reaction CNH* → NH* + C* on Si-terminated C54-TiSi2(111)
functional: harmonic transition-state theory on r2SCAN+rVV10//rev-vdW-DF2
remark: the same calculation in rev-vdW-DF2 missed its lab check on barriers; the surface itself rearranges
log10 of the forward rate constant in s⁻¹ at 200 °C: 7.7
log10 of the forward rate constant in s⁻¹ at 300 °C: 8.7
log10 of the forward rate constant in s⁻¹ at 400 °C: 9.4
log10 kb (s⁻¹ per site, unit coverages) at 300 °C: -1.5

the reaction Al(CH3)* → Al* + CH3* on Ni(111)
functional: harmonic transition-state theory on RPBE//rev-vdW-DF2
log10 of the forward rate constant in s⁻¹ at 200 °C: -4.3
log10 of the forward rate constant in s⁻¹ at 300 °C: -1.5
log10 of the forward rate constant in s⁻¹ at 400 °C: 0.5
log10 kb (s⁻¹ per site, unit coverages) at 300 °C: 9.1

reaction Ni(acac)2* → Ni(CH3C(O)CHC(CH2)O)(acac)* + H* on Ni/Si-terminated NiSi(111) precovered with 2.6 Si per nm², 1.54 nm² cell, acac: acetylacetonate
functional: harmonic transition-state theory on r2SCAN+rVV10//rev-vdW-DF2
remark: the same calculation in rev-vdW-DF2 missed its lab check on clean surfaces' barriers; may be too fast, as any rise to the separated fragments isn't counted
log10 of the forward rate constant in s⁻¹ at 200 °C: -2.8
log10 of the forward rate constant in s⁻¹ at 300 °C: -0.1
log10 of the forward rate constant in s⁻¹ at 400 °C: 1.7
log10 of the fraction of gas-phase collisions with the surface that lead to reaction at 300 °C: 0.0

reaction Al(hfac)Cl* → AlCl* + hfac* on Al-terminated θ-CuAl2(001), hfac: hexafluoroacetylacetonate
functional: harmonic transition-state theory on rev-vdW-DF2
remark: this method missed its lab check on barriers; DFT didn't follow the whole path
log10 of the forward rate constant in s⁻¹ at 200 °C: 4.5
log10 of the forward rate constant in s⁻¹ at 300 °C: 6.0
log10 of the forward rate constant in s⁻¹ at 400 °C: 7.0

the reaction AlH(Me-amd)* → Al(Me-amd)* + H* on Ir(111), Me-amd: N,N'-dimethylacetamidinate
functional: harmonic transition-state theory on rev-vdW-DF2
remark: this method missed its lab check on barriers; a bond is so stretched that an adsorbate may be little more than its pieces
log10 of the forward rate constant in s⁻¹ at 200 °C: 11.9
log10 of the forward rate constant in s⁻¹ at 300 °C: 12.1
log10 of the forward rate constant in s⁻¹ at 400 °C: 12.3

the reaction Rh(hfac)(CO)2* + O* → Rh(CF3C(O)CC(CF3)O)(CO)2* + OH* on Rh(111), hfac: hexafluoroacetylacetonate
functional: harmonic transition-state theory on rev-vdW-DF2
remark: this method missed its lab check on barriers
log₁₀(k1/s⁻¹), forward step, per site with θ = 1 for each adsorbed reactant, T = 200 °C: -4.8
log₁₀(k1/s⁻¹), forward step, per site with θ = 1 for each adsorbed reactant, T = 300 °C: -1.6
log₁₀(k1/s⁻¹), forward step, per site with θ = 1 for each adsorbed reactant, T = 400 °C: 0.7
log10 kb (s⁻¹ per site, unit coverages) at 300 °C: 2.4

reaction Mo(CH2CHCH2)Cp(CO)2* → Mo(cyclo[CCHCHCHCH])(CH2CHCH2)(CO)2* + H* on Mo(110) precovered with 1.1 (Cp) per nm², 1.75 nm² surface supercell
functional: harmonic transition-state theory on r2SCAN+rVV10//rev-vdW-DF2
remark: the same calculation in rev-vdW-DF2 missed its lab check on clean surfaces' barriers; it may split as it lands; may be too fast, as any rise to the separated fragments isn't counted
log10 of the forward rate constant in s⁻¹ at 200 °C: 3.9
log10 of the forward rate constant in s⁻¹ at 300 °C: 5.4
log10 of the forward rate constant in s⁻¹ at 400 °C: 6.5

reaction Ru(acac)2(CO)2* → Ru(acac)2(CO)* + CO* on Ru(0001) precovered with 1.9 acac per nm², 1.59 nm² cell, acac: acetylacetonate
functional: harmonic transition-state theory on rev-vdW-DF2
remark: this method missed its lab check on clean surfaces' barriers; the saddle has no imaginary mode on a rigid slab; may be too fast, as any rise to the separated fragments isn't counted
log10 of the forward rate constant in s⁻¹ at 200 °C: 6.1
log10 of the forward rate constant in s⁻¹ at 300 °C: 7.2
log10 of the forward rate constant in s⁻¹ at 400 °C: 8.0

CH2C(a) → CHC(a) + H(a) on the Al-terminated (100) face of RuAl
functional: harmonic transition-state theory on r2SCAN+rVV10//rev-vdW-DF2
remark: the same calculation in rev-vdW-DF2 missed its lab check on barriers
log10 of the forward rate constant in s⁻¹ at 200 °C: 3.2
log10 of the forward rate constant in s⁻¹ at 300 °C: 4.9
log10 of the forward rate constant in s⁻¹ at 400 °C: 6.1
log10 kb (s⁻¹ per site, unit coverages) at 300 °C: 7.0

Ti(NH3)Br3(a) → TiBr3(a) + NH3(a), TiN(100), N/Ti termination
functional: harmonic transition-state theory on r2SCAN+rVV10//rev-vdW-DF2
remark: the same calculation in rev-vdW-DF2 missed its lab check on barriers
log10 of the forward rate constant in s⁻¹ at 200 °C: 4.3
log10 of the forward rate constant in s⁻¹ at 300 °C: 5.8
log10 of the forward rate constant in s⁻¹ at 400 °C: 6.9

the reaction CH3N(CH)CCH* → CH3NCCH* + CH* on Al/Co-terminated CoAl(110)
functional: harmonic transition-state theory on r2SCAN+rVV10//rev-vdW-DF2
remark: the same calculation in rev-vdW-DF2 missed its lab check on barriers; the slab's lower magnetic state isn't used
log10 of the forward rate constant in s⁻¹ at 200 °C: 7.2
log10 of the forward rate constant in s⁻¹ at 300 °C: 8.2
log10 of the forward rate constant in s⁻¹ at 400 °C: 9.0
log10 kb (s⁻¹ per site, unit coverages) at 300 °C: 6.1

Rh(CH2CHCH2)(CO)(a) → Rh(CH2CHCH2)(a) + CO(a), RhAl(110), Al/Rh termination
functional: harmonic transition-state theory on RPBE//rev-vdW-DF2
log10 of the forward rate constant in s⁻¹ at 200 °C: 3.1
log10 of the forward rate constant in s⁻¹ at 300 °C: 4.7
log10 of the forward rate constant in s⁻¹ at 400 °C: 5.9
log10 kb (s⁻¹ per site, unit coverages) at 300 °C: 6.0

reaction Hf(N(CH3)2)N* → Hf(N(CH3)2)* + N* on Hf/N-terminated HfN(100)
functional: harmonic transition-state theory on r2SCAN+rVV10//rev-vdW-DF2
remark: the same calculation in rev-vdW-DF2 missed its lab check on barriers; the program warned about an electronic state; the saddle has no imaginary mode on a rigid slab
log10 of the forward rate constant in s⁻¹ at 200 °C: -16.6
log10 of the forward rate constant in s⁻¹ at 300 °C: -11.5
log10 of the forward rate constant in s⁻¹ at 400 °C: -7.9
log10 kb (s⁻¹ per site, unit coverages) at 300 °C: 11.8

the reaction CuI* + Zn* → ZnI* + Cu* on Cu(111)
functional: harmonic transition-state theory on RPBE//rev-vdW-DF2
remark: no saddle, and the path may rise further
log₁₀(k1/s⁻¹), forward step, per site with θ = 1 for each adsorbed reactant, T = 200 °C: 10.6
log₁₀(k1/s⁻¹), forward step, per site with θ = 1 for each adsorbed reactant, T = 300 °C: 10.9
log₁₀(k1/s⁻¹), forward step, per site with θ = 1 for each adsorbed reactant, T = 400 °C: 11.1
log10 kb (s⁻¹ per site, unit coverages) at 300 °C: 8.9

SiHI* ⟶ SiI* + H* at the Si-terminated (011) facet of PtSi (lattice constants b < a < c)
functional: harmonic transition-state theory on RPBE//rev-vdW-DF2
log10 of the forward rate constant in s⁻¹ at 200 °C: 8.6
log10 of the forward rate constant in s⁻¹ at 300 °C: 9.4
log10 of the forward rate constant in s⁻¹ at 400 °C: 9.9
log10 kb (s⁻¹ per site, unit coverages) at 300 °C: 4.9

the reaction N(CH3)2* → CH3NCH2* + H* on Si-terminated MnP-type RhSi(011) (axes b < a < c)
functional: harmonic transition-state theory on r2SCAN+rVV10//rev-vdW-DF2
remark: the same calculation in rev-vdW-DF2 missed its lab check on barriers
log10 of the forward rate constant in s⁻¹ at 200 °C: 4.3
log10 of the forward rate constant in s⁻¹ at 300 °C: 5.7
log10 of the forward rate constant in s⁻¹ at 400 °C: 6.7
log10 kb (s⁻¹ per site, unit coverages) at 300 °C: 9.9

decomposition AlH(CH3)Cl* → AlH(CH3)* + Cl* over Al-terminated γ-TiAl(110)
functional: harmonic transition-state theory on optB88-vdW//rev-vdW-DF2
remark: the same calculation in rev-vdW-DF2 missed its lab check on barriers
log10 of the forward rate constant in s⁻¹ at 200 °C: 10.4
log10 of the forward rate constant in s⁻¹ at 300 °C: 10.9
log10 of the forward rate constant in s⁻¹ at 400 °C: 11.2
log10 kb (s⁻¹ per site, unit coverages) at 300 °C: 12.2
log10 of the fraction of gas-phase collisions with the surface that lead to reaction at 300 °C: 0.0

CH3CH(CH2)CH3 ligand dissociation on Al/Ni-terminated NiAl(110) (Al(CH3CH(CH2)CH3)F* → AlF* + CH3CH(CH2)CH3*)
functional: harmonic transition-state theory on r2SCAN+rVV10//rev-vdW-DF2
remark: the same calculation in rev-vdW-DF2 missed its lab check on barriers
log10 of the forward rate constant in s⁻¹ at 200 °C: 4.4
log10 of the forward rate constant in s⁻¹ at 300 °C: 5.8
log10 of the forward rate constant in s⁻¹ at 400 °C: 6.8
log10 kb (s⁻¹ per site, unit coverages) at 300 °C: 11.4

CH2C(CH)N(a) → CHC(CH)N(a) + H(a) on the Si-terminated (111) face of CoSi2
functional: harmonic transition-state theory on r2SCAN+rVV10//rev-vdW-DF2
remark: the same calculation in rev-vdW-DF2 missed its lab check on barriers
log10 of the forward rate constant in s⁻¹ at 200 °C: 4.7
log10 of the forward rate constant in s⁻¹ at 300 °C: 6.2
log10 of the forward rate constant in s⁻¹ at 400 °C: 7.3
log10 kb (s⁻¹ per site, unit coverages) at 300 °C: 8.7

reaction C2H2* → 2 CH* on Mo/Si-terminated tetragonal MoSi2(110)
functional: harmonic transition-state theory on RPBE//rev-vdW-DF2
log10 of the forward rate constant in s⁻¹ at 200 °C: -4.4
log10 of the forward rate constant in s⁻¹ at 300 °C: -1.3
log10 of the forward rate constant in s⁻¹ at 400 °C: 0.9
log10 kb (s⁻¹ per site, unit coverages) at 300 °C: -7.6
log10 of the fraction of gas-phase collisions with the surface that lead to reaction at 300 °C: 0.0

SiF2I2(a) → SiF2I(a) + I(a) on the Si-terminated (111) face of NiSi2
functional: harmonic transition-state theory on r2SCAN+rVV10//rev-vdW-DF2
remark: the same calculation in rev-vdW-DF2 missed its lab check on barriers
log10 of the forward rate constant in s⁻¹ at 200 °C: 9.2
log10 of the forward rate constant in s⁻¹ at 300 °C: 9.8
log10 of the forward rate constant in s⁻¹ at 400 °C: 10.2
log10 kb (s⁻¹ per site, unit coverages) at 300 °C: -1.0
log10 of the fraction of gas-phase collisions with the surface that lead to reaction at 300 °C: -3.3

dissociation of adsorbed N2 into 2 N adatoms on the Si-terminated NbSi2(10-12) surface
functional: harmonic transition-state theory on rev-vdW-DF2
remark: this method missed its lab check on barriers
log10 of the forward rate constant in s⁻¹ at 200 °C: 5.7
log10 of the forward rate constant in s⁻¹ at 300 °C: 6.7
log10 of the forward rate constant in s⁻¹ at 400 °C: 7.4
log10 of the fraction of gas-phase collisions with the surface that lead to reaction at 300 °C: -5.1

Ti(C2H5)Br3(a) → Ti(C2H4)Br3(a) + H(a) on the Al-terminated (110) face of Al3Ti
functional: harmonic transition-state theory on r2SCAN+rVV10//rev-vdW-DF2
remark: the same calculation in rev-vdW-DF2 missed its lab check on barriers
log10 of the forward rate constant in s⁻¹ at 200 °C: -1.7
log10 of the forward rate constant in s⁻¹ at 300 °C: 0.8
log10 of the forward rate constant in s⁻¹ at 400 °C: 2.5
log10 kb (s⁻¹ per site, unit coverages) at 300 °C: 3.3

CH3CH(CH3)NC(CH3)NC(CH)CH3(a) → CH3CH(CH3)NC(CH3)N(a) + CH3CCH(a), CoSi(100), Co/Si termination
functional: harmonic transition-state theory on r2SCAN+rVV10//rev-vdW-DF2
remark: the same calculation in rev-vdW-DF2 missed its lab check on barriers; the slab's lower magnetic state isn't used
log10 of the forward rate constant in s⁻¹ at 200 °C: 8.4
log10 of the forward rate constant in s⁻¹ at 300 °C: 9.3
log10 of the forward rate constant in s⁻¹ at 400 °C: 10.0
log10 kb (s⁻¹ per site, unit coverages) at 300 °C: 7.1

dissociation of adsorbed SiH2N(CH3)2 to adsorbed N(CH3)2 and SiH2 on Si-terminated TiSi(210) (lattice constants b < c < a)
functional: harmonic transition-state theory on optB88-vdW//rev-vdW-DF2
remark: the same calculation in rev-vdW-DF2 missed its lab check on barriers
log10 of the forward rate constant in s⁻¹ at 200 °C: 5.6
log10 of the forward rate constant in s⁻¹ at 300 °C: 7.0
log10 of the forward rate constant in s⁻¹ at 400 °C: 8.0
log10 kb (s⁻¹ per site, unit coverages) at 300 °C: 10.3

*Ta(NH2)I + *H → *Ta(NH2) + *HI step over N-terminated ε-phase TaN(10-11)
functional: harmonic transition-state theory on optB88-vdW//rev-vdW-DF2
remark: the same calculation in rev-vdW-DF2 missed its lab check on barriers; only an estimate, as no saddle converged
log₁₀(k1/s⁻¹), forward step, per site with θ = 1 for each adsorbed reactant, T = 200 °C: -13.4
log₁₀(k1/s⁻¹), forward step, per site with θ = 1 for each adsorbed reactant, T = 300 °C: -8.8
log₁₀(k1/s⁻¹), forward step, per site with θ = 1 for each adsorbed reactant, T = 400 °C: -5.7
log10 kb (s⁻¹ per site, unit coverages) at 300 °C: 12.7

surface reaction AlH3I_ads → AlH2I_ads + H_ads on Al3Sc(111), Al/Sc termination
functional: harmonic transition-state theory on optB88-vdW//rev-vdW-DF2
remark: the same calculation in rev-vdW-DF2 missed its lab check on barriers; a pose with a barely broken bond is lower; the saddle has no imaginary mode on a rigid slab
log10 of the forward rate constant in s⁻¹ at 200 °C: 12.4
log10 of the forward rate constant in s⁻¹ at 300 °C: 12.4
log10 of the forward rate constant in s⁻¹ at 400 °C: 12.4

the reaction CH2N* → CH2* + N* on Si-terminated ZrSi2(021) (axes c < a < b)
functional: harmonic transition-state theory on RPBE//rev-vdW-DF2
log10 of the forward rate constant in s⁻¹ at 200 °C: 5.0
log10 of the forward rate constant in s⁻¹ at 300 °C: 6.4
log10 of the forward rate constant in s⁻¹ at 400 °C: 7.4
log10 kb (s⁻¹ per site, unit coverages) at 300 °C: 0.9

IrH(PF3)3* ⟶ Ir(PF3)3* + H* at the Si-terminated (011) facet of IrSi (lattice constants b < a < c)
functional: harmonic transition-state theory on r2SCAN+rVV10//rev-vdW-DF2
remark: the same calculation in rev-vdW-DF2 missed its lab check on barriers
log10 of the forward rate constant in s⁻¹ at 200 °C: 13.0
log10 of the forward rate constant in s⁻¹ at 300 °C: 13.1
log10 of the forward rate constant in s⁻¹ at 400 °C: 13.1
log10 kb (s⁻¹ per site, unit coverages) at 300 °C: 8.1

the reaction AlH2(Me-amd)* → AlH(Me-amd)* + H* on Al/Ir-terminated IrAl(110), Me-amd: N,N'-dimethylacetamidinate
functional: harmonic transition-state theory on optB88-vdW//rev-vdW-DF2
remark: the same calculation in rev-vdW-DF2 missed its lab check on barriers; a bond is so stretched that an adsorbate may be little more than its pieces
log10 of the forward rate constant in s⁻¹ at 200 °C: 11.8
log10 of the forward rate constant in s⁻¹ at 300 °C: 12.1
log10 of the forward rate constant in s⁻¹ at 400 °C: 12.3
log10 kb (s⁻¹ per site, unit coverages) at 300 °C: 10.0

CCCCC* → CCC* + C2* on Si-terminated tetragonal WSi2(112)
functional: harmonic transition-state theory on rev-vdW-DF2
remark: this method missed its lab check on barriers; the surface itself rearranges
log10 of the forward rate constant in s⁻¹ at 200 °C: -7.0
log10 of the forward rate constant in s⁻¹ at 300 °C: -3.4
log10 of the forward rate constant in s⁻¹ at 400 °C: -0.8
log10 kb (s⁻¹ per site, unit coverages) at 300 °C: 3.2

the reaction C2H2* → CHC* + H* on Ru/Si-terminated CsCl-type RuSi(110)
functional: harmonic transition-state theory on rev-vdW-DF2
remark: this method missed its lab check on barriers
log10 of the forward rate constant in s⁻¹ at 200 °C: 2.6
log10 of the forward rate constant in s⁻¹ at 300 °C: 4.6
log10 of the forward rate constant in s⁻¹ at 400 °C: 6.0
log10 kb (s⁻¹ per site, unit coverages) at 300 °C: 5.8
log10 of the fraction of gas-phase collisions with the surface that lead to reaction at 300 °C: 0.0